Computed values

Formula; Symmetry; Case; Method; Result
K4Pr2Se2S5; P2; gap: HSE06, wavelength: 589, thickness: 500; r2SCAN with independent particles and HSE06's gap; "spread in the absorption edge across light polarizations 0.72 eV; absorption coefficient at 589 nm 3.97 per μm; photovoltaic efficiency limit for an absorber thickness of 500 nm 19.2 %; high-frequency dielectric constant ε_∞ in the independent-particle approximation 4.76"
HgZn5Si6As12; I-4; gap: own, wavelength: 800, thickness: 500; r2SCAN with independent particles and r2SCANh's gap; "spread in the absorption edge across light polarizations 0.11 eV; absorption coefficient at 800 nm 0.00 per μm; photovoltaic efficiency limit for an absorber thickness of 500 nm 20.6 %; high-frequency dielectric constant ε_∞ in the independent-particle approximation 10.64"
MgCd3Si4P8; Cc; gap: HSE06, wavelength: 589, thickness: 500; r2SCAN with independent particles and HSE06's gap; "spread in the absorption edge across light polarizations 0.04 eV; absorption coefficient at 589 nm 0.00 per μm; photovoltaic efficiency limit for an absorber thickness of 500 nm 5.8 %; high-frequency dielectric constant ε_∞ in the independent-particle approximation 8.63"
perovskite GdNiO3; Pnma; gap: HSE06, wavelength: 633, thickness: 200; r2SCAN+U with independent particles and HSE06's gap; "spread in the absorption edge across light polarizations 0.06 eV; absorption coefficient at 633 nm 47.28 per μm; photovoltaic efficiency limit for an absorber thickness of 200 nm 21.5 %; high-frequency dielectric constant ε_∞ in the independent-particle approximation 12.97"